Computed values

DFT-HSE06 gives MgCd2Zn4O7 (Cm) (-0.5% biaxial strain in the (001) plane) a lattice constant a of 10.28 Å, a lattice constant b of 3.072 Å, a lattice constant c of 9.480 Å, a density of 6.948 g/cm³, a mean distance to the nearest neighbour of 2.118 Å and a shortest distance from O to its first shell of neighbours of 2.059 Å.

DFT-r2SCAN gives In4N3As (Pmm2) a lattice constant a of 3.694 Å, a lattice constant b of 7.533 Å, a lattice constant c of 5.221 Å, a density of 6.585 g/cm³ and a mean distance to the nearest neighbour of 2.234 Å.

DFT-r2SCAN predicts that Zn4S2SeTe (R3m) has a lattice constant a of 3.992 Å, a lattice constant c of 39.12 Å, a density of 4.911 g/cm³ and a mean distance to the nearest neighbour of 2.396 Å.

HSE06+D3 predicts that TeS2 (C2) has a lattice constant a of 8.439 Å, a lattice constant b of 4.372 Å, a lattice constant c of 4.813 Å, a density of 3.586 g/cm³, a mean distance to the nearest neighbour of 2.176 Å and a β of the conventional cell of 90.35 °.

DFT-r2SCAN predicts that In3Sn (Pm-3m) has a lattice constant a of 4.759 Å, a density of 7.135 g/cm³ and a mean distance to the nearest neighbour of 3.365 Å.

DFT-r2SCAN gives TaPd2Al (P4/mmm) (+1% biaxial strain in the (001) plane) a lattice constant a of 2.915 Å, a lattice constant c of 7.140 Å, a density of 11.52 g/cm³, a mean distance to the nearest neighbour of 2.664 Å, a shortest distance from Al to its first shell of neighbours of 2.598 Å and a longest distance from Al to its first shell of neighbours of 2.915 Å.

DFT-r2SCAN gives SrCa3O4 (Pm-3m) a lattice constant a of 4.901 Å, a density of 3.834 g/cm³, a mean distance to the nearest neighbour of 2.451 Å, a shortest distance from Sr to its first shell of neighbours of 2.451 Å and a longest distance from Sr to its first shell of neighbours of 2.451 Å.

DFT-HSE06 gives In3GaP2As2 (Amm2) a lattice constant a of 4.160 Å, a lattice constant b of 8.352 Å, a lattice constant c of 11.81 Å, a density of 5.064 g/cm³, a mean distance to the nearest neighbour of 2.502 Å and a shortest distance from P to its first shell of neighbours of 2.466 Å.

DFT-r2SCAN gives Hf2In2N (R-3m) (at p = 8 GPa) a lattice constant a of 3.181 Å, a lattice constant c of 30.10 Å, a density of 11.35 g/cm³, a mean distance to the nearest neighbour of 2.436 Å, a shortest distance from N to its first shell of neighbours of 2.220 Å and a longest distance from N to its first shell of neighbours of 2.220 Å.

DFT-r2SCAN predicts that HfNb5Pd2 (Immm) (-2% biaxial strain parallel to (100)) has a lattice constant a of 3.652 Å, a lattice constant b of 4.323 Å, a lattice constant c of 17.64 Å, a density of 10.20 g/cm³, a mean distance to the nearest neighbour of 2.769 Å and a shortest distance from Pd to its first shell of neighbours of 2.735 Å.

DFT-HSE06 predicts that CaMnF6 (R-3) (+1.5% biaxial strain parallel to (0001)) (remark: doubtful: two programs disagree under PBEsol) has a lattice constant a of 5.637 Å and a lattice constant c of 13.97 Å. Measurements on unstrained CaMnF6 (LiSbF6 type, R-3) find a = 5.21, c = 14.13 Å.

DFT-r2SCAN predicts that 8H-SiC (at p = 2 GPa) has a lattice constant a of 3.070 Å, a lattice constant c of 20.08 Å, a density of 3.250 g/cm³, a mean distance to the nearest neighbour of 1.880 Å, a shortest distance from Si to its first shell of neighbours of 1.879 Å and a longest distance from Si to its first shell of neighbours of 1.888 Å. In the lab, SiC (8H, P63mc) at ambient pressure shows a = 3.078, c = 20.108 Å. In the lab, SiC (alpha, wurtzite, P63mc) at ambient pressure shows a density of 3.21 g/cm³ (300 K).